Computed values

Calculations on the gas-phase ion-pair formation e⁻ + AlEtCl2 → AlCl2⁻ + C2H5⁺ + e⁻ with PBE0-D3(BJ)//ωB97X-D3(BJ) (remark: not checked against measurements) yield a reaction threshold energy from thermochemistry at 0 K of 9.11 eV.

With HSE06 on r²SCAN geometries, we obtain for an O atom (bonded to 1 In and 2 Ga; 3.11 Å from the defect) at an O vacancy holding one H (charge +1; as H on metal; the missing O was bonded to 1 In, 1 Ga and 2 Zn; nearest metals Zn at 2.0 Å, Zn at 2.0 Å, In at 2.5 Å, Ga at 2.9 Å and Ga at 3.2 Å) in amorphous In-Ga-Zn oxide (In:Ga:Zn = 3:1:2) (remark: such values missed their lab check; a learned potential made the glass) a ¹⁷O quadrupole coupling constant (C_Q) of 5.50 MHz.

With rev-vdW-DF2, we obtain for cyclo[C(CH2CH3)CH2CH2CH2CH] adsorbed on Si-terminated CoSi2(111) (remark: this method missed its lab check) a chemisorption or physisorption energy (negative if bound) of -0.72 eV and a formation energy relative to CH4(g) and H2(g) of 5.16 eV.

Calculations on an N atom (bonded to 1 H at 1.01 Å and 3 Ga at 1.95 to 1.96 Å; bonded to the added H; 3.5 Å into the GaN from the interface at the N face (000-1) of GaN) at interstitial H (charge +1; 2.5 Å into the GaN from the interface at the N face (000-1) of GaN) in a stack of GaN capped with SiO2 on its polar surfaces with HSE06 ΔSCF (remark: atoms' shifts narrowly missed their lab check; one small model of the interface) yield a N 1s CLS vs. the same atom with the defect absent of 1.21 eV.

Calculations on a polar o-phase (Pca21) ZrO2 (001) film with 12 layers of metal ions and vacuum on both sides (Ps along c, 1 × (F⁻ adsorbed on the + face, F replacing O on the − face) per cell of area 27 Å²) with one-shot HSE06 on r²SCAN+rVV10 orbitals and geometries (remark: not checked against measurements; the k-mesh can miss a band edge) yield an electron affinity χ of the positively poled surface, referenced to the bulk conduction band minimum of 1.87 eV and an electron affinity from the bulk CBM at the negative polar surface of 2.51 eV.

Calculations on the reaction Al(CH3CH(CH2)CH3)Cl2* → AlCl2* + CH3CH(CH2)CH3* on Al-terminated Al3Ta(110) with optB88-vdW//rev-vdW-DF2 (remark: the same calculation in rev-vdW-DF2 missed its lab check; the top lies below the separated reactants or products) yield an activation barrier relative to the adsorbed reactant of 0.57 eV and an Ea,app (from the gas-phase reactant) of -1.61 eV.

With HSE06 hybrid DFT, we obtain for an In dangling bond (backed by two As and one O) with added H near the interface of HfO2 on In-terminated InAs(001) (0.2 Å into the InAs from interface 1, the upper cation-terminated (001) face of InAs against HfO2) (remark: one site in one model; a lower structure may be missing; not checked against measurements) a binding energy (positive if bound) relative to interstitial H 7.1 Å into the InAs (Fermi level at the VBM of InAs) of -0.27 eV, a binding energy (positive if bound) relative to interstitial H 7.1 Å into the InAs (Fermi level at mid-gap of InAs) of -0.02 eV and a binding energy (positive if bound) relative to interstitial H 7.1 Å into the InAs (Fermi level at the CBM of InAs) of 0.22 eV.

Calculations on an O atom (bonded to 2 In and 1 Ga; 3.91 Å from the defect) at an O vacancy holding one H (charge -1; as H on metal; the missing O was bonded to 2 In and 1 Zn; nearest metals Ga at 1.1 Å, Zn at 1.8 Å, Zn at 2.0 Å, In at 3.3 Å and Zn at 3.4 Å) in amorphous In-Ga-Zn oxide (In:Ga:Zn = 3:1:1) with r2SCAN meta-GGA (remark: such values missed their lab check; a learned potential made the glass; it may ionize in a larger cell; metals trap two of the electrons, and in HSE06 such forms are almost never as stable as charge +1) yield a ¹⁷O quadrupole coupling constant (C_Q) of 5.46 MHz and an EFG asymmetry parameter η of 0.12.

With PBEsol on HSE06 geometries, we obtain for Va_Si in zircon (ZrSiO4) (charge -3, spin 1/2, about Cs symmetry, nucleus: Zr with 8 O at 2.06 to 2.27 Å, 2.06 Å from the atom with the most spin) (remark: this charge is never the stable one; the isotropic part lacks core polarization) a ⁹¹Zr dipolar hyperfine term T (A∥ = a_iso + 2T) of -2.75 MHz.

With HSE06 hybrid DFT, we obtain for one added water molecule (whole or as two hydroxyls) in amorphous Ga-Zn oxide (Ga:Zn = 1:5) (at a site beside a void where it rests at charge 0 as two hydroxyls, with O bonded to Zn at 2.01 Å, Zn at 2.05 Å, Zn at 2.09 Å, and O bonded to Ga at 1.94 Å, Zn at 2.07 Å, Zn at 2.12 Å, Fermi level at the conduction band minimum, against water vapour) (remark: a learned potential made the glass; not checked against measurements, and a related check on crystals missed; without dispersion; one site in one model; includes a lasting rearrangement of the glass) an E_f (q = 0) of -1.07 eV.

With r2SCAN meta-GGA, we obtain for a Ga atom (neighbours O at 1.77, 1.86 and 1.92 Å; H at 1.56 Å; nearest metal Ga at 2.94 Å; 1.56 Å from the defect) at an O vacancy holding two H (charge 0; as two H on metals; the missing O was bonded to 4 Ga; nearest metals Ga at 1.8 Å, Ga at 2.1 Å, Ga at 2.2 Å, Ga at 2.3 Å and Ga at 3.2 Å) in amorphous Ga2O3 (remark: such values missed their lab check; a learned potential made the glass) a NQCC C_Q for Ga-71 of -24.9 MHz and an EFG asymmetry parameter η of 0.40.

Calculations on Al-doped orthorhombic Pbcn HfO2 with 6.25% of cation sites doped and charge-compensating O vacancies on 1.56% of O sites (in-plane lattice fixed to the polar phase's (001) plane at 0% biaxial strain, most stable orientation of this phase, one Hf30Al2O63 special quasirandom structure) with DFT (PBEsol) (remark: not checked against measurements) yield a theoretical electronic band gap (counting any defect levels) of 3.97 eV.

Calculations on the reaction Si-O + H2O → Si-OH + H-O of one molecule with one Si-O bond in amorphous organosilicate dielectric (SiCOH) averaging 0.33 methyl groups per silicon atom (simulated as Si30C10O55H30) (attack at the Si of one SiO4 unit, 1.6 Å bond taken as typical, leaving O shared by 2 Si with a bridging angle of 145°) with r²SCAN+rVV10 (remark: this method missed its lab check on reaction energies; the glass is a bond-switching model) yield a Gibbs free energy of reaction at 25 °C with each gas at 1 bar of 0.81 eV, a Gibbs free energy of reaction at 400 °C with each gas at 1 bar of 1.43 eV and a Gibbs free energy of reaction at 900 °C with each gas at 1 bar of 2.22 eV.

Calculations on one impact of a neutral 25 eV Ar atom on initially bare Si(100), with buckled dimers (p(2×2)), after adding 13.5 F per nm² (incident along the normal, on a line that passes 0.72 Å from F 1.0 Å above the top and 1.81 Å from Si 0.2 Å below the top, slab at 0 K) with r²SCAN molecular dynamics (remark: one trajectory, not a mean) yield a total kinetic energy of the atoms remaining at the end of the 336 fs trajectory of 6.93 eV, a ΔPE at the last time step (336 fs) of 11.96 eV and an accumulated damping loss E_damp to the surrounding solid at the last time step (t = 336 fs) of 5.30 eV.

Calculations on an O vacancy plus 2 H near the a-SiO2/a-InGaZnO4 heterointerface, model 2 (1.3 angstroms inside the InGaZnO4 (amorphous) from interface 2) with HISS (remark: one site in one model; a metastable level in HSE06; the glass itself may hold the carrier; the passivant doesn't stay bonded at the defect; the same calculation in HSE06 missed its lab check) yield a +1/0 CTL referenced to the VBM of amorphous InGaZnO4 of 2.71 eV.

With r²SCAN + T-matrix and Boltzmann transport, we obtain for Bi_Ga in gallium mononitride (charge state 0, 1×10²⁰ defects per cm³) (remark: this method missed its lab check) a mode-averaged phonon-defect scattering rate at ν = 1 THz of 0.76 ns⁻¹, a mode-averaged phonon-defect scattering rate at ν = 1.5 THz of 9.3 ns⁻¹, a mode-averaged phonon-defect scattering rate at ν = 2 THz of 230 ns⁻¹, a mode-averaged phonon-defect scattering rate at ν = 3 THz of 89 ns⁻¹, a mode-averaged phonon-defect scattering rate at ν = 4 THz of 56 ns⁻¹ and a mode-averaged phonon-defect scattering rate at ν = 6 THz of 52 ns⁻¹.

With r2SCAN meta-GGA, we obtain for an O atom (bonded to 1 In, 1 Ga and 2 Zn; to 1 In and 3 Zn without the defect; 1.83 Å from the defect) at an O vacancy (charge 0; the missing O was bonded to 1 In, 1 Ga and 1 Zn; nearest metals In at 1.7 Å, Zn at 2.0 Å, Ga at 2.1 Å, Zn at 2.8 Å and Ga at 3.1 Å) in amorphous phase of InGaZnO4 (3 K/ps quench) (remark: not checked against measurements; a learned potential made the glass; it may ionize in a larger cell; with the core hole its sign may differ) an initial-state O 1s core-level binding energy shift relative to the O average in the defect-free film of -0.24 eV and an O 1s binding energy shift in the initial-state approximation, relative to the same atom without the defect of -0.04 eV.

With RPBE//r²SCAN+rVV10, we obtain for the reaction MoO2Cl2 → MoO2Cl* + Cl* (dissociative adsorption) on clean monoclinic WO3(001) (1.08 nm² supercell) (remark: not checked against measurements) an adsorption energy before reaction (negative if bound) of 0.25 eV and an E_rxn (product vs. separated reactants) of 1.07 eV.

With r²SCAN+rVV10, we obtain for the reaction Si-O + H2O → Si-OH + H-O of one molecule with one Si-O bond in borophosphosilicate glass (Si28B6P4O75, B:P:Si = 3:2:14) (at one typical 1.61 Å bond of the attacked SiO4 unit, leaving O shared by 2 Si with a bond angle of 144°, transition-state values) (remark: the glass is a bond-switching model) an imaginary frequency (rest of the glass fixed) of 466 cm⁻¹, an internuclear distance r between the attacked silicon and the leaving oxygen of 1.93 angstrom, a Si···O separation of the attacked centre and the guest molecule's O of 1.79 angstrom, a separation of the migrating hydrogen from the molecule-derived oxygen of 1.35 angstrom and a distance between the leaving-group oxygen and the transferring hydrogen of 1.10 angstrom.

Calculations on slip along [100] on the (010) plane of platinum monosilicide (Pnma, orthorhombic) (cut between planes with d = 1.80 Å, axes chosen so that c > a > b) with PBEsol on r²SCAN geometries (remark: not checked against measurements) yield an unstable stacking-fault energy, relaxed only along the normal of 1805 mJ/m².

Calculations on dissociative electron ionisation of isolated WO2(NH2)2 (products: WO2(NH2), NH2⁺, 2 e⁻) with r²SCAN-D4//ωB97X-D3(BJ) (remark: not checked against measurements) yield a reaction threshold energy from thermochemistry at 0 K of 15.33 eV.

Calculations on silicon dangling bond backed by one germanium, one oxygen and one silicon atom near the interface of HfO2/SiO2 on Si0.75Ge0.25(001) strained to the silicon lattice (0.6 Å into the Si0.75Ge0.25 from interface 1, the upper (001) face of Si0.75Ge0.25 against SiO2, total charge 0, reaction: Si-H + NH3 → Si-NH2 + H2) with RPBE (remark: one path at one site in one model; an end point may not be fully relaxed; the products have a lower arrangement; not checked against measurements) yield an energy of the final state with respect to the neutral passivated site alone and a free NH3 molecule of 1.55 eV.

Calculations on thermal ALD of Ru on Ru(10-11) using RuO4 and SiH4 (doses: 10 Pa for 2 s then 100 Pa for 10 s, with 5 s purges) with a mean-field microkinetic model on optB88-vdW//rev-vdW-DF2 (worse than guessing on published processes) (remark: this model missed its lab check; unlimited, CVD-like growth from an endless supply of gas, with solid SiO2 favoured; the precursor alone deposits more if its residues can form a compound) yield a net Ru atom uptake per ALD cycle at 400 °C of 0.31 atoms/nm².

With scalar-relativistic r²SCAN, we obtain for a two-atom system of uncharged Ne and Na in free space (lowest-energy spin-unrestricted solution found) a number of excess majority-spin electrons at a distance of 0.35 Å of 3, a number of excess majority-spin electrons at a distance of 0.4 Å of 3, a number of excess majority-spin electrons at a distance of 0.45 Å of 3, a number of excess majority-spin electrons at a distance of 0.5 Å of 3, a number of excess majority-spin electrons at a distance of 0.6 Å of 1 and a number of excess majority-spin electrons at a distance of 0.7 Å of 1.